First-principles data

PET-OMAD-S (machine-learned potential) gives ZnO$_2$ (zinc peroxide) (space group No. 136) a relative energy vs. the Pa-3 polymorph of 522.6 meV per atom.
DFT-PBEsol predicts that AlCuSiO$_4$ (space group No. 82) (remark: doubtful) has a static k value of 7.3.
DFT (LDA) predicts that the Mn-Co compound MnCo$_7$ (space group No. 225) (remark: doubtful) has a cell volume per atom of 9.8 A^3/atom.
DFT-HSE06 predicts that the titanium vanadium carbide TiV$_2$C$_2$ (space group No. 71) has a θ$_D$^el of 808.4 K.
DFT-r2SCAN gives Sc4CoRu3C8 (space group I-42m) (at 1.5 GPa) an electronic density of states near the Fermi level (within about 0.4 eV) of 0.418 states/eV per atom.
RPA@r2SCAN gives VMoCr2C2 (space group Pm) an E$_{form}$ of -0.23 eV/atom.
rVV10 predicts that C10H8As3O6Ta (space group C2) has a conduction-band effective mass of 1.30 m0.
HLE17 predicts that PbCdSeTe (space group No. 129) (on the lattice of CdHgSeTe) has an electronic density of states near the Fermi level (within about 0.2 eV) of 0.128 states/eV per atom.